With RPBE + dilute-defect thermodynamics, we obtain for Al3Ni [Pnma] (Ni excess of 0.2 at.%) (remark: the same calculation in r2SCAN missed its lab check on diffusion in compounds; a lower path may exist) an effective diffusion activation energy along [100] at 300 °C, Ni vacancy mechanism, sum of formation and migration energies of 4.08 eV, a total effective activation energy Qa for diffusion parallel to the a axis by the Al antisite/vacancy defect pair at 300 °C, sum of formation and migration terms of 6.62 eV and a total effective activation energy Qa for diffusion parallel to the a axis by the Ni antisite/vacancy defect pair at 300 °C, sum of formation and migration terms of 1.88 eV.